Simulation summary

slab model of the tetragonal HfO₂ (101) surface (P42/nmc, free-standing, 5 cation layers), indexed on a 3.6 × 3.6 × 5.2 Å cell, with 4 × (O replaced by 2 F) on each face per 45 Å² cell by PBEsol on r²SCAN+rVV10 geometries (remark: not checked against measurements; the bare film is only metastable; it may have no barrier to the lower form; only metastable) -> energy change from the bare film (per O replaced by 2 F, taking up HF and giving off H2O, negative if favorable) -1.450 eV
slab model of the tetragonal Hf₀.₅Zr₀.₅O₂ (001) surface (P42/nmc, free-standing, 6 cation layers), indexed on a 3.6 × 3.6 × 5.2 Å cell, Hf and Zr in alternate planes, with 2 × (O replaced by NH) on each face per 26 Å² cell by r²SCAN+rVV10 (remark: not checked against measurements; the bare film is only metastable; it may have no barrier to the lower form; only metastable) -> energy change from the bare film (per O replaced by NH, taking up NH3 and giving off H2O, negative if favorable) 1.133 eV